DFT results

According to DD-PBE0 on HSE06 geometries, Mg replacing Zr neighboring Nb replacing Zr (Mg_{Zr}–Nb_{Zr}) in m-zirconium dioxide (charge -2, spin 1/2, about C1 symmetry, nucleus: Mg with 6 O at 2.04 to 2.28 Å, part of the defect, 3.16 Å from the atom with the most spin) has a ²⁵Mg quadrupolar coupling constant CQ of 3.53 MHz and a spin density integrated over the atom's Voronoi cell of 0.001 electrons.

At the DD-PBE0 on HSE06 geometries level, C replacing O neighboring Mg replacing Hf (C_{O}–Mg_{Hf}) in m-hafnia (charge +1, spin 1/2, on the O site with 3 Hf at a mean 2.08 Å, about C1 symmetry, nucleus: Mg with 6 O at 1.97 to 2.46 Å and 1 C at 2.16 Å, part of the defect, 2.16 Å from the atom with the most spin) shows a ²⁵Mg quadrupolar coupling constant CQ of 10.7 MHz and a spin density integrated over the atom's Voronoi cell of 0.049 electrons.

At the PBEsol on HSE06 geometries level, F replacing O neighboring Mg replacing Al (F_{O}–Mg_{Al}) in sapphire (aluminum oxide) (charge +1, spin 1/2, about C1 symmetry, nucleus: Mg with 1 F at 1.93 Å and 5 O at 1.93 to 2.22 Å, part of the defect, 2.22 Å from the atom with the most spin) (remark: HSE06, which gave the structure, may spread the hole too far) shows a ²⁵Mg quadrupolar coupling constant CQ of 14.1 MHz and a spin density integrated over the atom's Voronoi cell of 0.004 electrons.

At the PBEsol on HSE06 geometries level, F replacing O neighboring H at an interstitial site (F_{O}–Hᵢ) in magnesium oxide (MgO) (charge +1, spin 1/2, about C3v symmetry, nucleus: Mg with 1 H at 1.90 Å and 5 O at 1.99 to 2.16 Å, 1.9 Å from the atom with the most spin, mean of 3 alike) (remark: this charge is never the stable one) shows a ²⁵Mg quadrupolar coupling constant CQ of 4.03 MHz and a spin density integrated over the atom's Voronoi cell of 0.008 electrons.

At the HSE level, Mg replacing Si neighboring vanadium replacing Si in 4H-silicon carbide (4H polytype, charge 0, spin 1/2, on the hexagonal site of Si and the quasi-cubic site of Si, about C1 symmetry, nucleus: Mg with 4 C at 2.06 to 2.16 Å, part of the defect, 2.16 Å from the atom with the most spin) shows a ²⁵Mg quadrupolar coupling constant CQ of -12.8 MHz, an asymmetry parameter η of 0.72, a spin density integrated over the atom's Voronoi cell of 0.049 electrons, a s contribution to the site's PAW-sphere spin magnetisation of -0.003 electrons, a site-projected net spin of p character (PAW sphere) of 0.017 electrons and an atomic d spin population ρd (PAW sphere) of 0.007 electrons.

At the HSE level, Mg replacing Al neighboring a missing N atom (Mg_{Al}–v_{N}) in aluminum nitride (AlN) (charge -1, spin 1/2, about Cs symmetry, nucleus: Mg with 3 N at 2.03 to 2.07 Å, part of the defect, 3.0 Å from the atom with the most spin) shows a ²⁵Mg quadrupolar coupling constant CQ of 10.1 MHz, an asymmetry parameter η of 0.25, a spin density integrated over the atom's Voronoi cell of 0.060 electrons, a site-projected net spin of p character (PAW sphere) of 0.002 electrons and an atomic d spin population ρd (PAW sphere) of 0.004 electrons.

At the HSE level, Mg replacing Si neighboring Li at an interstitial site (Mg_{Si}–Liᵢ) in alpha-quartz silica (charge +1, spin 1, about C2 symmetry, nucleus: Mg with 4 O at 1.87 to 1.96 Å and 1 Li at 2.58 Å, part of the defect, 1.96 Å from the atom with the most spin) (remark: the ground state is unsure) shows a ²⁵Mg quadrupolar coupling constant CQ of 7.23 MHz, an asymmetry parameter η of 0.48, a spin density integrated over the atom's Voronoi cell of -0.003 electrons, a s contribution to the site's PAW-sphere spin magnetisation of -0.003 electrons and a site-projected net spin of p character (PAW sphere) of -0.003 electrons.

According to r²SCAN on HSE06 geometries, C on N's site next to Mg on B's site in BN (F-43m) (charge +1, spin 1/2, about C1 symmetry, nucleus: Mg with 3 N at 1.86 to 1.93 Å and 1 C at 1.92 Å, part of the defect, 1.93 Å from the atom with the most spin) (remark: probably depends on the cell's size) has a ²⁵Mg quadrupolar coupling constant CQ of 11.8 MHz and a spin density integrated over the atom's Voronoi cell of 0.015 electrons.

At the HSE level, substitutional Mg neighboring substitutional O (Mg_{C}–O_{C}) in carbon (C) (No. 227) (charge 0, spin 1, about Cs symmetry, nucleus: Mg with 1 O at 1.73 Å and 10 C at 1.83 to 2.59 Å, part of the defect, 2.43 Å from the atom with the most spin) (remark: the ground state is unsure) shows a ²⁵Mg quadrupolar coupling constant CQ of 30.8 MHz, an asymmetry parameter η of 0.40, a spin density integrated over the atom's Voronoi cell of 0.068 electrons, a s contribution to the site's PAW-sphere spin magnetisation of -0.004 electrons, a site-projected net spin of p character (PAW sphere) of 0.026 electrons and an atomic d spin population ρd (PAW sphere) of 0.021 electrons.